Simulation summary

Calculations on the tetragonal ordered Hf₀.₅Zr₀.₅O₂ (110) surface (I4₁/a, No. 88) (7.1 Å film) with DFT (r2SCAN) yield a theoretical minimum direct band gap of 4.129 eV. With DFT-PBEsol, we obtain for the monoclinic Ge₂BiSbTe₅ (010) surface (Cm, No. 8) (12.1 Å film) a theoretical minimum direct band gap of 0.514 eV. Calculations on a two-dimensional (2D) nanosheet of portlandite (CaH₂O₂) (1 layer) with HSE06@PBE yield a theoretical minimum direct band gap of 5.376 eV. With HSE06@PBE, we obtain for the trigonal ordered Ga₀.₅Al₀.₅N (11-20) surface (P3m1, No. 156) (7.9 Å film) a theoretical minimum direct band gap of 3.287 eV.